Computed values

Crystal  System  Functional  Remark  E_seg relative to a substitutional site in bulk Mo (negative if bound) [eV]
Ru solute at the Σ5(210)[001] STGB in bcc Mo  substituting on the most open Mo site, one solute atom per 0.89 nm²  DFT-r2SCAN  this method missed its lab check  -0.44